B4Si (R-3m): calculated and measured properties

### Lattice constant c
| source | value | notes |
|---|---|---|
| DFT-r2SCAN | 12.5 Å | calculated |
| DFT (LDA) | 12.25 Å | calculated |
| measured | 12.736 Å | - |
| measured | 12.69 Å | rhombohedral, B4C type, hexagonal axes |

### Lattice constant a
| source | value | notes |
|---|---|---|
| DFT-r2SCAN | 6.217 Å | calculated |
| DFT (LDA) | 6.136 Å | calculated |
| measured | 6.35 Å | rhombohedral |
| measured | 6.33 Å | - |

### Density
| source | value | notes |
|---|---|---|
| DFT-r2SCAN | 2.548 g/cm³ | calculated |
| DFT (LDA) | 2.669 g/cm³ | calculated |
| measured | 2400 kg/m³, or 2.4 g/cm³ | - |
| measured | 2.47 g/cm³ | - |
| measured | 2.46 g/cm³ | X-ray |

### Formation energy
| source | value | notes |
|---|---|---|
| DFT-r2SCAN | 0.276 eV/atom | calculated |
| PET-OMat-S (machine-learned potential) | 0.245 eV/atom | calculated |
| r2SCAN+SOC | 0.276 eV/atom | calculated |
| DFT (LDA) | 0.247 eV/atom | calculated |
| DFT-PBEsol | 0.237 eV/atom | calculated |
| MACE-MPA-0 (machine-learned potential) | 0.178 eV/atom | calculated |
| measured | -86.56 kJ/mol, or -0.1794 eV/atom | formation enthalpy, 298 K |